crystal  system  theory  remark  result
dried a-SiO<sub>2</sub> substrate with strained Si exposed at the surface and free OH at 1.4 groups/nm²  reaction RuCp2 → Ru(C5H5)* + C5H5* (opening one of the surface's Si-O bonds; RuCp2 = bis(cyclopentadienyl)ruthenium), lateral cell area: 1.45 nm²  ωB97M-V//r²SCAN+rVV10  not checked against measurements; one patch of a glass that a learned potential made; the slab has a lower form  adsorbed-product state energy with respect to the isolated reactants 0.11 eV
amorphous HfO<sub>2</sub> with 6.7 OH/nm²  reaction O-H* + Hf(NMe2)4 → O-Hf(NMe2)3* + HNMe2 (Hf(NMe2)4 = tetrakis(dimethylamido)hafnium) at a full inhibitor layer of butyltrihydroxysilane (bound by Si(nBu)(OH)3 + OH* → SiC4H11O3* + H2O; 4.2 per nm²), less one molecule per cell,, surface cell area 1.19 nm², p = 10 Pa  transition-state theory on HSE06-D3(BJ)//r²SCAN+rVV10  not checked against measurements; one patch of a glass that a learned potential made; the inhibitors move aside, over an unknown barrier; the reference layer relaxed to a lower form; with estimated vibrations  log10[k(250 °C)/s⁻¹] for the adsorbed precursor state reacting -21.0